{"compound": "Li4AlNbO6", "space_group": "C2", "method": "DFT-r2SCAN", "Al 3p orbital occupancy per atom": 0.6, "occupied Al 3p band centre relative to the VBM [eV]": -3.53, "Nb 4d orbital occupancy per atom": 2.6, "occupied Nb 4d band centre relative to the VBM [eV]": -3.56, "O 2p orbital occupancy per atom": 5.1, "occupied O 2p band centre relative to the VBM [eV]": -1.89}
{"compound": "Er5Ni2Te2", "space_group": "Cmcm", "method": "DFT-r2SCAN", "Er 5d orbital occupancy per atom": 2.1, "Er 5d-band center vs. E_F (occupied states) [eV]": -2.24, "Ni 3d orbital occupancy per atom": 8.8, "Ni 3d-band center vs. E_F (occupied states) [eV]": -2.22, "Te 5s orbital occupancy per atom": 1.7, "Te 5s-band center vs. E_F (occupied states) [eV]": -12.40}
{"compound": "CePuI4", "space_group": "Imma", "method": "r2SCAN+U", "Ce 5d orbital occupancy per atom": 1.8, "Ce 4f orbital occupancy per atom": 1.3, "Ce 4f-band center vs. E_F (occupied states) [eV]": -1.23, "Pu 6d orbital occupancy per atom": 1.6, "Pu 5f orbital occupancy per atom": 5.9, "Pu 5f-band center vs. E_F (occupied states) [eV]": -0.98}
{"compound": "RbKPbS2", "space_group": "C2/m", "method": "r2SCAN+rVV10", "Pb 6p orbital occupancy per atom": 1.9, "S 3p orbital occupancy per atom": 5.0, "occupied S 3p band centre relative to the VBM [eV]": -1.34}
{"compound": "AgCuPO4", "space_group": "I-4", "method": "r2SCAN+U", "Ag 4d orbital occupancy per atom": 9.9, "occupied Ag 4d band centre relative to the VBM [eV]": -1.70, "Cu 3d orbital occupancy per atom": 9.2, "occupied Cu 3d band centre relative to the VBM [eV]": -4.12, "P 3p orbital occupancy per atom": 1.1, "occupied P 3p band centre relative to the VBM [eV]": -6.18}
{"compound": "antiperovskite Y3AlC", "method": "DFT-r2SCAN", "Y 4d orbital occupancy per atom": 1.9, "Y 4d-band center vs. E_F (occupied states) [eV]": -1.69, "Al 3p orbital occupancy per atom": 2.6, "Al 3p-band center vs. E_F (occupied states) [eV]": -1.00, "C 2p orbital occupancy per atom": 3.4, "C 2p-band center vs. E_F (occupied states) [eV]": -1.85}
{"compound": "CuCo2(AsO4)2", "space_group": "P-1", "method": "r2SCAN+U", "Cu 3d orbital occupancy per atom": 9.2, "occupied Cu 3d band centre relative to the VBM [eV]": -3.78, "Co 3d orbital occupancy per atom": 7.2, "occupied Co 3d band centre relative to the VBM [eV]": -2.42, "As 4s orbital occupancy per atom": 0.5, "occupied As 4s band centre relative to the VBM [eV]": -9.36}
{"compound": "TiV3Ru4", "space_group": "Pmmm", "method": "DFT-r2SCAN", "Ti 3d orbital occupancy per atom": 2.8, "Ti 3d-band center vs. E_F (occupied states) [eV]": -3.05, "V 3d orbital occupancy per atom": 3.8, "V 3d-band center vs. E_F (occupied states) [eV]": -2.68, "Ru 4d orbital occupancy per atom": 7.3, "Ru 4d-band center vs. E_F (occupied states) [eV]": -3.48}